DFT results

[r2SCAN meta-GGA] hexagonal BeSrSi (P6_3/mmc): mean linear thermal expansion at 300 K in the full quasi-harmonic approximation by r2SCAN = 12.1 10⁻⁶/K, share of the positive part of the expansion at 300 K that modes with a negative Grüneisen parameter cancel, by r2SCAN = 0.00 %
[r2SCAN meta-GGA] trigonal Ga2InScS6 (P3_1): mean linear thermal expansion at 300 K in the full quasi-harmonic approximation by r2SCAN = 9.4 10⁻⁶/K, share of the positive part of the expansion at 300 K that modes with a negative Grüneisen parameter cancel, by r2SCAN = 2 %
[r2SCAN meta-GGA] orthorhombic ZrLu2O5 (Cmc2_1): mean linear thermal expansion at 300 K in the full quasi-harmonic approximation by r2SCAN = 4.1 10⁻⁶/K, share of the positive part of the expansion at 300 K that modes with a negative Grüneisen parameter cancel, by r2SCAN = 19 %, lowest thermal expansion in any direction at 300 K by r2SCAN = 2.8 10⁻⁶/K, highest thermal expansion in any direction at 300 K by r2SCAN = 5.2 10⁻⁶/K
[r2SCAN+rVV10] rhombohedral Ni2TeS3 (R-3m): mean linear thermal expansion at 300 K in the full quasi-harmonic approximation by r2SCAN = 4.1 10⁻⁶/K, share of the positive part of the expansion at 300 K that modes with a negative Grüneisen parameter cancel, by r2SCAN with dispersion forces = 7 %
[r2SCAN meta-GGA] tetragonal SnNi4Mg2Sb (P4/mmm): mean linear thermal expansion at 300 K in the full quasi-harmonic approximation by r2SCAN = 20.7 10⁻⁶/K, share of the positive part of the expansion at 300 K that modes with a negative Grüneisen parameter cancel, by r2SCAN = 0.00 %
[r2SCAN meta-GGA] cubic BaF2 (Fm-3m): mean linear thermal expansion at 300 K in the full quasi-harmonic approximation by r2SCAN = 19.9 10⁻⁶/K, share of the positive part of the expansion at 300 K that modes with a negative Grüneisen parameter cancel, by r2SCAN = 0.00 %
[r2SCAN meta-GGA] orthorhombic tricopper arsenide (Pmmn): mean linear thermal expansion at 300 K in the full quasi-harmonic approximation by r2SCAN = 29.3 10⁻⁶/K, share of the positive part of the expansion at 300 K that modes with a negative Grüneisen parameter cancel, by r2SCAN = 0.00 %, product of Young's modulus and the square of r2SCAN's mean linear expansion at 300 K = 49.5 J/(m³ K²)
[r2SCAN meta-GGA] orthorhombic BaBO3 (Pnma): mean linear thermal expansion at 300 K in the full quasi-harmonic approximation by r2SCAN = 11.4 10⁻⁶/K, share of the positive part of the expansion at 300 K that modes with a negative Grüneisen parameter cancel, by r2SCAN = 13 %, product of Young's modulus and the square of r2SCAN's mean linear expansion at 300 K = 3.7 J/(m³ K²)